1. Zr5Te4 (I4/m), Zr-site Mn (12-fold site), sublattice concentration 1/15: r²SCAN energy of substitution 1.13 eV